compound	space group	system	method	remark	Si 2p binding energy minus that of silicon substituting for zirconium in charge state 0 [eV]
monoclinic ZrO2	P2_1/c	Sc incorporated on the Zr sublattice paired with Si incorporated on the Zr sublattice (ScZr–SiZr), charge -1, atom: Si with 4 O at 1.64 to 1.72 Å, part of the defect	PBEsol ΔSCF on r2SCAN geometries	such values missed their lab check; the frozen core may make Si's shifts 10 to 20% too large	-0.31